Calculated properties

1. Sn2TiSe6, I_Se defect (next to 3 Sn) in a sheet, 1 in 18: DFT (PBEsol) (remark: doubtful) work function 5.58 eV